Simulation summary

When the reaction Ru(cymene)(chd)* → Ru(cyclo[CH2CHCHCHCHCH])(cymene)* + H* on Ru(10-15) precovered with 5.9 NH per nm² (1.69 nm² cell, chd: 1,3-cyclohexadiene, cymene: p-cymene) is calculated with RPBE//rev-vdW-DF2 (remark: the layer rearranges into a higher form than its reference, and a lower one may exist; the search may have missed a lower arrangement of the layer), the apparent activation barrier, referenced to the gas-phase reactant is 2.16 eV and the change in transition-state energy from the clean surface, with both energies relative to the gas is 4.00 eV.